Calculated properties

formula	system	functional	remark	result
interstitial O near the interface of amorphous Al2O3 on amorphous InGa3Zn2O8	2.9 Å into the amorphous Al2O3 from interface 2, bonded to 4 Al at charge +2, bonded to 3 Al at charge -2	TASK	one site in one model; the defect moves or rebonds away from this site; the same calculation in HSE06 missed its lab check	effective correlation energy U (charge +1) -0.56 eV
appearance of Cl⁺ from gaseous CHCl under electron impact (co-products: CH + 2 e⁻)	-	ωB97M-V//ωB97X-D3(BJ)	a ground state's spin is unsure	thermochemical threshold energy at 0 K 17.09 eV
amorphous Si$_{3}$N$_{4}$ surface with 4.3 NH$_{2}$ nm⁻² and 4.3 NH nm⁻²	reaction N-H* + Hf(MeCp)2Me(OMe) → N-Hf(MeCp)2Me* + MeOH (Hf(MeCp)2Me(OMe) = methoxo(methyl)bis(methylcyclopentadienyl)hafnium) at a full inhibitor layer of butanal (bound by butanal → C4H8O*; 0.9 per nm²), at a gas pressure of 10 Pa, in a 1.16 nm² simulation cell	transition-state theory on optB88-vdW//r²SCAN+rVV10	not checked against measurements; its edge-sharing tetrahedra may be unusually reactive; one patch of a glass that a learned potential made; the slab has a lower form; with estimated vibrations	log10 of the net rate per site in s⁻¹, ignoring competing reactions (150 °C) -3.9; log10 of the net rate per site in s⁻¹, ignoring competing reactions (250 °C) -3.3; log10 of the net rate per site in s⁻¹, ignoring competing reactions (350 °C) -3.5
amorphous InGaZnO$_{4}$ (a-InGaZnO$_{4}$)	Zn atom (bonded to 5 O at 1.97 to 2.17 Å), defect-free quenched configuration #8	r²SCAN	such values missed their lab check; a learned potential made the glass	quadrupole coupling C_Q of ⁶⁷Zn -14.7 MHz; field-gradient asymmetry η 0.72
hydroxylated (101) surface of α-cristobalite SiO$_{2}$, 4.9 OH nm⁻², all single silanols	reaction O-Sn(NMe2)3* + OH → O-Sn(NMe2)2(OH)* + NMe2 (ligand's substitution by a radical; following O-H* + Sn(NMe2)4 → O-Sn(NMe2)3* + HNMe2; the grafted Sn is bonded to one O of the surface), lateral cell area of 1.63 nm²	r²SCAN+rVV10	the saddle may be that of another motion	zero-point correction to the transition-state energy (relative to the separated reactants) 0.08 eV
the reaction Al(N(CH3)2)3Cl* → Al(N(CH3)2)3* + Cl* on Al/Ni-terminated NiAl(110)	-	harmonic transition-state theory on RPBE//rev-vdW-DF2	-	log10 of the forward rate constant in s⁻¹ (200 °C) 10.0; log10 of the forward rate constant in s⁻¹ (300 °C) 10.7; log10 of the forward rate constant in s⁻¹ (400 °C) 11.2; log10 of the backward rate constant in s⁻¹ (300 °C, per site at unit coverages) 5.7
clean Si0.25Ge0.75(001)-2×1	band of the Si-H stretch of SiH3 bonded to Si (the lower in wavenumber of 2 such; one mode per cell) at the reacting site after the step Si2H6(g) → Si2H5* + H* (at the two atoms of one dimer (bare Si and bare Si)), A$_{cell}$ = 2.5 nm²	GGA-PBEsol	the product may have lower forms	mean length of the stretching bonds 1.564 Å
transition state for the oxidative addition reaction Co(CO)$_{2}$(NO) + H$_{2}$O → CoH(OH)(CO)$_{2}$(NO) in the gas phase	reaction path with 2S+1 = 1	ωB97X-D3(BJ)	spin-contaminated	O-H distance (breaking bond) 1.68 Å; O-H Mayer bond order (breaking bond) 0.20; Co-O distance (forming bond) 1.96 Å; Co-O Mayer bond order (forming bond) 0.72; Co-H distance (forming bond) 1.45 Å; Co-H Mayer bond order (forming bond) 0.67
P_Te in free-standing monolayer GaTe	-	dielectric-dependent range-separated hybrid r²SCAN	such values missed their lab check	transition level above valence band (0/-1) 1.22 eV; transition level below conduction band (0/-1) 1.61 eV; transition level relative to the vacuum level (0/-1) -4.87 eV
surface formed by adsorbing HF on bare AlN(10$\bar{1}$0) at an areal density of 3.2 nm⁻²	reaction HF(g) → HF(surface, split or whole), A = 0.93 nm² per surface cell	r²SCAN+rVV10	not checked against measurements	mean reaction energy (from zero up to this coverage) -3.76 eV; mean reaction energy (from 2.2 per nm² up to this coverage) -3.45 eV
gaseous Li(OH)	name: hydroxolithium	ωB97M-V without VV10//ωB97X-D3(BJ)	-	dipole moment 4.47 D
cubic yttrium(III) oxide	(V$_{\mathrm{O}}$–V$_{\mathrm{O}}$) defect complex, charge -1, spin 1/2, about C2 symmetry, nucleus: Y with 4 O at 2.31 to 2.34 Å, with the most spin	HSE	hardly checked against measurements for such a metal; the orbital term is left out, and may be large; the isotropic part lacks core polarization	isotropic ⁸⁹Y hyperfine coupling a -21.1 MHz; axial ⁸⁹Y hyperfine coupling b (A∥ = a + 2b) -4.23 MHz
MoOBr$_{4}$ on Si-terminated tetragonal MoSi$_{2}$(112)	-	RPBE//rev-vdW-DF2	the same calculation in rev-vdW-DF2 missed its lab check; the surface itself rearranges; some starts fell apart, so it may be short-lived	adsorption energy (negative if bound) -1.87 eV; formation energy (against Mo(s), HBr(g), H2O(g) and H2(g)) -2.82 eV
reaction Mo(PhEt)* + O* → Mo(cyclo[C(CHCH3)CHCHCHCHCH])* + OH* on Mo(110)	PhEt: ethylbenzene	RPBE//rev-vdW-DF2	-	activation barrier from the separately adsorbed reactants 1.51 eV
missing O atom with 2 H atoms added, near the boundary of monoclinic HfO$_{2}$(001) on amorphous SiO$_{2}$	at a depth of 1.5 Å in monoclinic HfO$_{2}$ from interface 1	r²SCAN	one site in one model; a metastable level in HSE06; the passivant doesn't stay bonded at the defect; its depth differs with its charge; the same calculation in HSE06 missed its lab check	transition level above valence band of monoclinic HfO2 (+3/+2) 0.53 eV
polar orthorhombic (Pca21) HfO2 with Ca on 3.12% of the cation sites and compensating vacancies on 1.56% of the O sites	clamped to the polar phase's (111) plane at -2% biaxial strain, in its own lowest orientation, one quasi-random Hf31CaO63 cell	HSE06 on r²SCAN+rVV10 geometries	not checked against measurements	energy relative to the polar Pca21 film 0.0 meV per formula unit
Al/Nb co-substituted Pca2₁ HfO$_{2}$ (Al on 6.25% of cation sites, Nb on 6.25% of cation sites)	unstressed, one Hf$_{28}$Al$_{2}$Nb$_{2}$O$_{64}$ SQS, uniform polarization inversion, SA-type oxygen displacement across the cation planes, Pbcm structure on the path	DFT-LDA	the same calculation in r2SCAN+rVV10 missed its lab check; real films switch at far lower fields	intrinsic coercive field from the path's steepest slope (forward) 16.6 MV/cm; intrinsic coercive field from the path's steepest slope (backward) 15.9 MV/cm
reaction of adsorbed RuCl4 with adsorbed AlH3 to form adsorbed AlH3Cl and RuCl3 on Ru(0001)	-	harmonic transition-state theory on r²SCAN+rVV10//rev-vdW-DF2	the same calculation in rev-vdW-DF2 missed its lab check on barriers; the saddle is only one stage's, and another may be higher; DFT didn't follow the whole path	log10 of the forward rate constant in s⁻¹ (200 °C, per site at unit coverages) 7.9; log10 of the forward rate constant in s⁻¹ (300 °C, per site at unit coverages) 8.7; log10 of the forward rate constant in s⁻¹ (400 °C, per site at unit coverages) 9.3; log10 of the backward rate constant in s⁻¹ (300 °C, per site at unit coverages) 4.2
S in place of one Si atom 3.0 Å below the Co/Si-terminated CoSi(100) surface	-	BEEF-vdW on rescaled rev-vdW-DF2 geometries	the same calculation in rev-vdW-DF2 missed its lab check on pure metals; the clean slab may be magnetic	substitution energy (S taken from gaseous H2S minus H2, Si returned to solid Si) 2.01 eV
Heusler InNi$_{2}$Mg	geometry optimized at the r²SCAN level	r²SCAN	-	ballistic conductance per area (across the (001) plane) 0.963 ×10¹⁵ S/m²; ballistic conductance per area (across the (110) plane) 0.987 ×10¹⁵ S/m²; ballistic conductance per area (across the (111) plane) 1.03 ×10¹⁵ S/m²
single gas-phase pair of neutral Co and Ba atoms	putative electronic ground state	scalar-relativistic r²SCAN	-	highest occupied orbital energy (0.3 Å apart) -3.09 eV; highest occupied orbital energy (0.35 Å apart) -5.45 eV; highest occupied orbital energy (0.4 Å apart) -3.95 eV; highest occupied orbital energy (0.45 Å apart) -2.33 eV; highest occupied orbital energy (0.5 Å apart) -3.36 eV; highest occupied orbital energy (0.6 Å apart) -3.16 eV
non-crystalline LaAlO$_{3}$	reaction La-O + NH3 → La-NH2 + H-O of one molecule with one La-O bond, at one 2.37 Å bond picked for a low product, with the attacked La bonded to 6 O, and the leaving O to 4 La at angles of 96°, 115° and 138° to the bond	PBE0-D3(BJ) on r²SCAN+rVV10 geometries	a learned potential made the glass; the attacked bond doesn't fully break	computed gap of the cell at Γ (at the transition state) 5.94 eV; computed gap of the cell at Γ (in the product) 5.95 eV
tetragonal diplatinum silicide	-	r²SCAN + SOC + Boltzmann transport	the same calculation in r2SCAN missed its lab check	phonon-limited resistivity at 295 K (along a) 5.53 μΩ cm; phonon-limited resistivity at 295 K (along c) 4.54 μΩ cm; phonon-limited resistivity at 295 K (averaged over directions) 5.16 μΩ cm
amorphous Al$_{2}$O$_{3}$ with 7.2 OH per 100 Å² of surface	bis(tert-butylimido)bis(dimethylamido)molybdenum adsorbed on a full inhibitor layer of ethanol (bound by EtOH + OH* → C2H5O* + H2O; 5.4 per nm²), less one molecule per cell,, slab cell with a surface area of 1.11 nm²	transition-state theory on optB88-vdW//r²SCAN+rVV10	not checked against measurements; crowded by its periodic images; one patch of a glass that a learned potential made; the slab has a lower form; with estimated vibrations	Arrhenius activation energy of molecular desorption (250 °C) 1.27 eV; log10 of the rate constant of molecular desorption in s⁻¹ (150 °C) 4.6; log10 of the rate constant of molecular desorption in s⁻¹ (250 °C) 7.5; log10 of the rate constant of molecular desorption in s⁻¹ (350 °C) 9.4
amorphous TiO$_{2}$ with 4.1 OH per 100 Å² of surface	reaction O-H* + Ru(EtCp)2 → O-Ru(EtCp)* + EtCpH (Ru(EtCp)2 = bis(ethylcyclopentadienyl)ruthenium) at a full inhibitor layer of 3-hexyne (bound by hexyne + H* → C6H11*; 2.7 per nm²), slab cell with a surface area of 1.46 nm²	r²SCAN+rVV10	an unconfirmed saddle; one patch of a glass that a learned potential made	Bader charge of the reacting O atom at the transition state -1.10 e; Bader charge of the reacting H atom at the transition state 0.41 e; Bader charge of the reacting Ru atom at the transition state 0.81 e; Bader charge of the reacting C atom at the transition state -0.19 e
bare TiN(100) slab	reaction Mo(PhEt)2 → C16H19Mo* + H* (by C-H scission, on the surface's metal atoms; Mo(PhEt)2 = bis(ethylbenzene)molybdenum) at a full inhibitor layer of pyridine (bound by pyridine → C5H4N* + ½ H2; 4.5 per nm²), less one molecule per cell,, at a gas pressure of 10 Pa, in a 1.78 nm² simulation cell	transition-state theory on r²SCAN+rVV10	not checked against measurements; a structure isn't fully relaxed; an unconfirmed saddle; with estimated vibrations	log10 of the reaction probability per collision (250 °C) -19.2
gas-phase ligand-exchange reaction RuOF$_{4}$ + BH$_{3}$ → RuH(O)F$_{3}$ + BH$_{2}$F	-	ωB97M-V//ωB97X-D3(BJ)	not checked against measurements; a species has a lower, rearranged form	reaction enthalpy at 298 K -191.0 kJ/mol; Gibbs energy of reaction at 100 °C and 1 bar -202.1 kJ/mol; Gibbs energy of reaction at 200 °C and 1 bar -205.0 kJ/mol; Gibbs energy of reaction at 300 °C and 1 bar -207.6 kJ/mol; Gibbs energy of reaction at 400 °C and 1 bar -210.3 kJ/mol
near-interface Ga vacancy with added H in an amorphous SiO$_{2}$/amorphous InGaZnO$_{4}$ stack	within non-crystalline InGaZnO$_{4}$, 2.6 Å from interface no. 1	HSE	one site in one model; the glass itself may hold the carrier; includes a wider rearrangement of the stack; this method missed its lab check	transition level above valence band of amorphous InGaZnO4 (+3/+2) 0.78 eV
Br⁻ formation from gaseous POBr$_{3}$ by electron-induced ion-pair dissociation, leaving POBr$_{2}$⁺	-	B2GP-PLYP-D3(BJ)//ωB97X-D3(BJ)	not checked against measurements	thermochemical threshold energy at 0 K 8.14 eV
formation of the AsH$_{3}$⁺/GeH$_{2}$⁻ ion pair in electron collisions with free GeH$_{2}$(AsH$_{3}$) molecules	-	B2GP-PLYP-D3(BJ)//ωB97X-D3(BJ)	not checked against measurements	thermochemical threshold energy at 0 K 9.36 eV
the gas-phase reaction Rh(cod)Cp → Rh(cod) + Cp	cod: 1,5-cyclooctadiene	RPBE//PBE0-D3(BJ)	not checked against measurements	reaction enthalpy at 298 K 310.4 kJ/mol
non-crystalline In–Ga–Zn oxide with [In]:[Ga]:[Zn] = 1:1:4	O atom (bonded to 2 Ga and 1 Zn; 3.18 Å from the defect) at an O vacancy holding two H (charge 0; as two H on metals; the missing O was bonded to 1 In and 3 Zn; nearest metals Zn at 1.9 Å, Zn at 2.1 Å, Zn at 2.3 Å, In at 2.6 Å and Zn at 3.1 Å)	HSE06 on r²SCAN geometries	such values missed their lab check; a learned potential made the glass	quadrupole coupling C_Q of ¹⁷O 6.02 MHz